## Ba$_{4}$Ag$_{2}$N, (010) slab, thickness: approx. 12 Å, indexing: ordered cell, substitution: Sr for outermost Ba
GGA-PBEsol results
calculated band-gap energy: 0.00 eV

## La$_{8}$Ag$_{2}$Al [C2/m, No. 12], (010) facet, 7.7 Å thick layer
HSE results
calculated band-gap energy: 0.00 eV

## trirutile Ta$_{2}$VO$_{6}$, (100) facet, 4.8 Å thick layer
HSE results
remark: not the ground state
calculated band-gap energy: 2.45 eV

## AlB2-type BaGa$_{2}$, (11$\bar{2}$0) facet, 13.1 Å thick layer
HSE results
calculated band-gap energy: 0.00 eV

## RbNiBr$_{3}$ [P6$_{3}$/mmc, No. 194], (10$\bar{1}$0) facet, 12.5 Å thick layer
HSE results
remark: not the ground state
calculated band-gap energy: 3.39 eV

## TaNb$_{2}$VN$_{4}$ [P3m1, No. 156], (11$\bar{2}$0) facet, 4.3 Å thick layer
r²SCAN results
calculated band-gap energy: 0.00 eV

## SrScAgTe$_{3}$ [Cmcm, No. 63]
r2SCANh results
calculated band-gap energy: 1.20 eV

## LuNbO$_{4}$ [C2/m, No. 12], (110) facet, 11.3 Å thick layer
HSE12 results
calculated band-gap energy: 5.85 eV

## Sc$_{6}$MnGa$_{5}$ [Immm, No. 71], (001) facet, 13.9 Å thick layer
HSE results
calculated band-gap energy: 0.00 eV

## RuWO$_{5}$ [Pmma, No. 51]
rev-vdW-DF2 results
calculated band-gap energy: 0.00 eV

## PdAuCuSn2 [P3m1], (11-20) surface, 4.4 Å film
HSE results
calculated band-gap energy: 0.00 eV

## AgCu$_{9}$ [P4/mmm, No. 123], (101) facet, 7.7 Å thick layer
r²SCAN results
calculated band-gap energy: 0.00 eV

## LaIr2Al2, (100) film, about 8 Å thick (on the ordered crystal's own axes)
HSE results
calculated band-gap energy: 0.00 eV

## K$_{2}$CdSnS$_{4}$ [C2, No. 5]
r²SCAN results
calculated band-gap energy: 2.41 eV
lab value: K2CdSnS4 (monoclinic): band gap = 2.2 eV

## Pb7S5Se2 [P-1]
HSE results
calculated band-gap energy: 0.82 eV

## Cu$_{2}$MoCl$_{6}$ [R$\bar{3}$, No. 148], freestanding sheet, 2L
rev-vdW-DF2 results
calculated band-gap energy: 0.00 eV